DFT results

Compound, System, Theory, Remark, BE(Al 2p3/2) relative to E_vac of the surface prior to adsorption (single-line experimental calibration) [eV]
bare a-Al2O3 surface, "surface Al atom (bonded to 4 O, and to Cl of the adsorbate; 1.0 Å below the adsorbate-free surface's top heavy atom) beside intact adsorbed HfCl4, areal coverage of 0.90 per square nanometer", HSE06 ΔSCF on r2SCAN+rVV10 geometries, "its lab check passed, but had no case like this; one small patch, and a learned potential made the glass; its calibration, in a metal, may not carry over; at best metastable, as a reacted form is lower", 80.55